Within r2SCAN-D4//ωB97X-D3(BJ), gaseous ZrCp(NMe2) (name: (cyclopentadienyl)(dimethylamido)zirconium) (remark: not checked against measurements) is found to have a vertical ionization energy of 5.63 eV, an adiabatic ionization energy (the cation is rearranged) of 5.22 eV and a vertical electron affinity of 0.30 eV.
Within r2SCAN+rVV10, the reaction O-H* + GaMe3 → O-GaMe2* + CH4 (GaMe3 = trimethylgallium) on non-crystalline Al2O3 with 7.2 surface OH groups per square nanometer (in-plane cell area 1.11 nm²) (remark: one patch of a glass that a learned potential made; the slab has a lower form) is found to have a H-C distance at the transition state (a bond that the reaction forms) of 1.39 Å, a Ga-O distance at the transition state (a bond that the reaction forms) of 3.00 Å, a O-H distance at the transition state (a bond that the reaction breaks) of 1.25 Å, a Ga-C distance at the transition state (a bond that the reaction breaks) of 2.16 Å, a lower bound on the transition state's imaginary frequency of 1038 cm-1 and a zero-point correction to the transition-state energy (relative to the separated reactants) of -0.03 eV.
Within DD-PBE0, oxygen vacancy in amorphous In–Ga–O (In:Ga = 1:1) (E_F at CBM, ½O2 as reference state, 180-atom structure no. 8) (remark: a learned potential made the glass; not checked against measurements) is found to have a formation energy at the most stable site (charge 0) of 2.57 eV.
The reaction Ca* + F* + Hhfac(g) → Ca(hfac)* + HF(g) at a top Ca atom (originally bonded to 7 F) on CaF2(111) surface (1.52 nm² slab cell) was studied in HSE06-D3(BJ)//r2SCAN+rVV10 (remark: not checked against measurements), where its reaction energy of the ligand's uptake equals 0.09 eV.
monoclinic (P21/c) Hf0.5Zr0.5O2 with Nb on 12.5% of the cation sites and N on 6.25% of the anion sites (stress-free, one quasi-random Hf14Zr14Nb4O60N4 cell) was studied in r2SCAN+rVV10, where its mean static permittivity (at fixed strain) equals 20.7, its lowest principal static permittivity (at fixed strain) equals 16.4, its middle principal static permittivity (at fixed strain) equals 22.3 and its highest principal static permittivity (at fixed strain) equals 23.5.
H2S adsorbed on Si(111), with one OH on each top Si atom (coverage 0.87 per nm², intact) was studied in r2SCAN+rVV10 (remark: an idealized termination), where its shortest hydrogen bond (S-H···O, from the adsorbate's H to the acceptor) equals 2.04 Å and its largest change in S-H bond length on adsorption equals 0.011 Å.
Within r2SCAN+rVV10, wurtzite AlN with In on 12.5% of the cation sites and Y on 12.5% of the cation sites (stress-free, one quasi-random Al36In6Y6N48 cell) is found to have a static permittivity perpendicular to c (at fixed strain) of 9.28 and a static permittivity along c (at fixed strain) of 11.40.
a silicon dangling bond back-bonded to three silicon atoms near the interface of Al2O3 with Si(001) (0.5 Å into the Si from interface 2, the lower (001) face of Si against Al2O3, total charge 0, reaction: Si• + HF → Si-F + H) was studied in HSE06 (remark: one path at one site in one model; the released atom ends up bonded, not free; an end point may not be fully relaxed; more than one step, with one saddle converged; the path dips below its start; not checked against measurements), where its forward barrier equals 0.55 eV.